triclinic C₃H₇NO₂ (space group P1̄), at 1 GPa by mTASK -> electron effective mass 4.68 electron masses